* initially bare (1-102) surface of α-Al2O3 after O → 2 Br exchange at 0.8 O sites per nm², reaction O(surface) + Br2(g) → 2 Br(surface) + 1/2 O2(g), 1.22 nm² cell: rev-vdW-DF2//r2SCAN+rVV10 (remark: not checked against measurements) coverage-averaged reaction energy, 0 → this coverage 0.54 eV
* S/Au(100) with 17.8 S atoms nm⁻² adsorbed on the originally clean surface, reaction H2S(g) → S(surface) + H2(g), 1.34 nm² cell: r2SCAN+rVV10 (remark: this method missed its lab check; a rebuilt layer, which a real surface needn't reach) coverage-averaged reaction energy, 0 → this coverage -0.05 eV
* Ge(100)-p(2×2) + 0.8 S/nm², adsorbed on the bare buckled-dimer surface, reaction 1/2 S2(g) → S(surface), 1.28 nm² cell: HSE06//r2SCAN+rVV10 (remark: r2SCAN+rVV10 missed its lab check on metals) coverage-averaged reaction energy, 0 → this coverage -1.49 eV
* rearranged, otherwise bare β-Si3N4(0001) slab with H adatoms at an areal density of 18.7 nm⁻², reaction 1/2 H2(g) → H(surface), 1.50 nm² cell: RPBE//r2SCAN+rVV10 (remark: not checked against measurements; a rebuilt layer, which a real surface needn't reach; its edge-sharing tetrahedra may be unusually reactive) coverage-averaged reaction energy, 0 → this coverage -0.58 eV, mean reaction energy between 12.0 nm⁻² and this coverage 0.26 eV